Q: What does r2SCAN+rVV10 give for a single iridium adatom at the B-type step edge, with its triangular microfacet, on rhodium (111) (remark: this method missed its lab check on barriers; the adatom is metastable, as it's lower once it enters or rearranges the surface; the slab's magnetism may be an artefact)?
A: The Ea for hopping on the upper terrace is 0.263 eV, the energy barrier for hops parallel to the step, at its lower edge is 0.830 eV, the step-descent barrier by hopping, from the upper step edge is 0.578 eV, the step-edge (Ehrlich–Schwoebel) barrier for interlayer hopping, descent saddle minus terrace saddle is 0.396 eV, the Eex for descent of the step (from the upper edge) is 0.075 eV and the Schwoebel barrier for exchange at the step edge (descent saddle less terrace saddle) is -0.107 eV.

Task: estimate the RPBE result for a single ruthenium adatom at the In-substituted A step (square microfacet) of Ru(0001), In in every third edge site (remark: the same calculation in r2SCAN+rVV10 missed its lab check on barriers; the adatom is metastable, as it's lower once it enters or rearranges the surface; the added element's arrangement is assumed).
Answer: Ea for hopping on the upper terrace 0.817 eV, energy barrier for hops parallel to the step, at its lower edge 1.400 eV, step-descent barrier by hopping, from the upper step edge 0.848 eV, step-edge (Ehrlich–Schwoebel) barrier for interlayer hopping, descent saddle minus terrace saddle 0.326 eV, Eex for descent of the step (from the upper edge) 0.493 eV and Schwoebel barrier for exchange at the step edge (descent saddle less terrace saddle) -0.029 eV

Task: estimate the r2SCAN+rVV10 result for one adsorbed Ir atom at an A-type step (square microfacet) of Ir(111) with an alternating Ir–Ru step edge (remark: this method missed its lab check on barriers; the slab's magnetism may be an artefact; the added element's arrangement is assumed).
Answer: Ea for hopping on the upper terrace 0.409 eV, energy barrier for hops parallel to the step, at its lower edge 1.280 eV, step-descent barrier by hopping, from the upper step edge 0.510 eV, step-edge (Ehrlich–Schwoebel) barrier for interlayer hopping, descent saddle minus terrace saddle -0.198 eV, Eex for descent of the step (from the upper edge) 0.186 eV and Schwoebel barrier for exchange at the step edge (descent saddle less terrace saddle) -0.522 eV

Task: estimate the r2SCAN+rVV10 result for a single Cu adatom at an Al-substituted B-type step of Cu(111), with every second edge atom replaced by Al (remark: this method missed its lab check on barriers; the added element's arrangement is assumed).
Answer: Ea for hopping on the upper terrace 0.066 eV, energy barrier for hops parallel to the step, at its lower edge 0.381 eV, step-descent barrier by hopping, from the upper step edge 0.482 eV, step-edge (Ehrlich–Schwoebel) barrier for interlayer hopping, descent saddle minus terrace saddle 0.411 eV, Eex for descent of the step (from the upper edge) 0.102 eV and Schwoebel barrier for exchange at the step edge (descent saddle less terrace saddle) 0.030 eV